DFT results

1. CeGa6 (P4/nbm): DFT-r2SCAN mean interband ε2 from 800 to 2500 nm 45
2. V5WSi2 (P-4m2): DFT-r2SCAN mean interband ε2 from 800 to 2500 nm 49